First-principles data

- amorphous ZrSiO4, W on Zr's site, mean over sites: HSE (remark: this method missed its lab check; a learned potential made the glass) vertical (Franck–Condon) 0 → +1 transition level above the VBM 2.33 eV, E$_{CBM}$ − ε$_{vert}$(0→+1) 3.24 eV, vertical (Franck–Condon) -1 → 0 transition level above the VBM 3.07 eV, E$_{CBM}$ − ε$_{vert}$(-1→0) 2.50 eV
- a-B$_{0.53}$Ca$_{0.2}$Si$_{0.18}$Al$_{0.09}$O$_{1.49}$: r2SCAN+rVV10 (remark: a learned potential made the glass) mass per unit volume 2.436 g cm⁻³, Young's modulus of elasticity 57.638 GPa, average cation coordination 4.091, mean nearest-neighbour bond distance 1.802 Å, energy of formation ΔE$_f$ -2.859 eV per atom